Calculated properties

wolframite-type MgWO4 (No. 13) / HISS / electron effective mass: 2.21 m_0
Ti4ZnRh (No. 123), superlattice with a 1 + 1 repeat / v2-sregTM / N(E) within ~0.4 eV of E_F: 0.698 states/eV per atom
BaCuSi2 (No. 63) / r2SCAN+D4 / formation enthalpy: -0.3 eV/atom
ZrRu2Si2 (No. 139) / HSE06 hybrid DFT / N(E) within ~0.4 eV of E_F: 0.269 states/eV per atom
VC (P63/mmc) / PET-OMat-S (machine-learned potential) / formation enthalpy: -0.3 eV/atom; vs measured: VC (Fm-3m): formation enthalpy -100.83 kJ/mol (298 K)
VSe2H, ultrathin sheet, bilayer, 180° twist, Se on top of H / PBEsol+DMFT / maximum PM-phase persistent d-shell moment: 0.000 μ_B / largest instantaneous d-electron local moment: 1.755 μ_B
PdSe2 (No. 205) / PET-OMAD-S (machine-learned potential) / formation enthalpy: -0.3 eV/atom
CaIrO3-type MgSiO3 / DFT-LDA (remark: doubtful) / hole effective mass m_h* harmonically averaged over directions: 1.136 m_0
Hf2ZrN (No. 65) / OFR2 / computed E_gap: 0.0 eV
BaAg2Ge2 (No. 139) / MGGAC / N(E) within ~0.4 eV of E_F: 0.356 states/eV per atom
SrPbH2O2ClBr (No. 156), superlattice with a 1 + 1 repeat / DFT (PBEsol) / hole effective mass m_h* harmonically averaged over directions: 1.811 m_0 / G_Hill: 13.79 GPa / Hill-averaged Young's modulus: 37.18 GPa / elastic stiffness coefficient c11: 62.76 GPa / elastic stiffness coefficient c12: 34.36 GPa / elastic stiffness coefficient c13: 26.47 GPa
ordered Ti2Al0.5Ga0.5O (No. 187), superlattice with a 1 + 1 repeat / DFT (PBEsol) / formation enthalpy: -1.6 eV/atom
TiSnS4 (No. 115), superlattice with a 2 + 2 repeat / HSE06 hybrid DFT / computed E_gap: 1.2 eV
chalcopyrite AgInS2 / HSE06 hybrid DFT / lattice constant a: 5.913 Å / unit-cell parameter c: 11.35 Å / crystal density: 4.801 g/cc / average nearest-neighbor distance ⟨d_NN⟩: 2.501 Å / mean interatomic distance between indium and its 4 nearest neighbouring atoms: 2.475 Å; vs measured: a = 5.828, c = 11.19 Å (chalcopyrite, 298 K, low-temperature form), density 5 g/cm³ (chalcopyrite, low-temperature form)
Co6NiPt (No. 123), superlattice with a 1 + 1 repeat / MACE-MPA-0 (machine-learned potential) / elastic stiffness coefficient c44: 134.3 GPa / Poisson's ratio (Hill): 0.279 / v_L (polycrystal): 5.678 km/s / v_t (polycrystal): 3.145 km/s / Debye temperature from elastic constants: 459.9 K
BaAu2AlGa (Pmm2), 1 + 1 superlattice / r2SCAN meta-GGA / crystal density: 9.160 g/cc / average nearest-neighbor distance ⟨d_NN⟩: 2.820 Å / lattice constant a: 4.645 Å / unit-cell parameter b: 4.647 Å / unit-cell parameter c: 10.55 Å / mean interatomic distance between gallium and its 4 nearest neighbouring atoms: 2.667 Å
ordered AlSb0.5As0.5 (No. 187), superlattice with a 1 + 1 repeat / r2SCAN meta-GGA / K_0: 77 GPa
Mn2CoRhZn4 (P4/mmm), 1 + 1 superlattice / r2SCAN meta-GGA / volume per atom: 13 Å³/atom
Ba2CuO3 (No. 71) / HSE06 hybrid DFT / volume per atom: 17 Å³/atom
Zr2FeZn (No. 123) / PBEsol+DMFT / computed E_gap: 0.0 eV
Zr2CuRh (No. 65), superlattice with a 1 + 1 repeat / DFT (PBEsol) / formation enthalpy: -0.5 eV/atom
MnSeTe, sheet, two layers, parallel, Se over Se / HSE03 / N(E) within ~0.2 eV of E_F: 0.344 states/eV per atom / spin polarization near the Fermi level: 74.75 % / largest local magnetic moment (spin contribution): 3.891 μ_B
MgSnN2 (No. 8) / DFT (PBEsol) / electron effective mass: 0.11 m_0
NpAlGa (No. 191), superlattice with a 1 + 1 repeat / MACE-MPA-0 (machine-learned potential) / K_0: 70 GPa
Nb4Mn3Fe (No. 47) / PET-OMat-S (machine-learned potential) / volume per atom: 14 Å³/atom
Nb2Mo4Co3Ru3 (No. 25), superlattice with a 1 + 1 repeat / MACE-MPA-0 (machine-learned potential) / formation enthalpy: 0.2 eV/atom
CaLaCu2Si4 (No. 38) / PET-OMat-S (machine-learned potential) / volume per atom: 18 Å³/atom
B8 AlP / LAK / volume per atom: 16 Å³/atom
BaPb2 (No. 164) / PET-OMAD-S (machine-learned potential) / formation enthalpy: -0.5 eV/atom
rock-salt ZrC / HSE06 hybrid DFT / K_0: 238 GPa; vs measured: bulk modulus 206 GPa (298 K)
Ir2CoNi (I-4m2) / r2SCAN meta-GGA / N(E) within ~0.4 eV of E_F: 1.252 states/eV per atom
NiO2, ultrathin sheet, two monolayers in the same orientation, oxygen above nickel / r2SCAN+D3(BJ) / interlayer binding energy of the bilayer: 0.316 J/m2